Calculated properties

We ran SCAN+rVV10 on cubic TiOsFeAl (F-43m) and found that its density of states within about 0.2 eV of the Fermi level is 0.697 states/eV per atom, its mean Fermi velocity is 2.828 10⁵ m/s, its spin polarisation near the Fermi level is -76.62 % and its largest spin moment on one atom is 1.118 μB.

We ran BLYP on monoclinic CoNi₂Cu₃Al₆ (Pm) and found that its density of states within about 0.4 eV of the Fermi level is 0.307 states/eV per atom, its spin polarisation near the Fermi level is -2.49 % and its largest spin moment on one atom is 0.228 μB.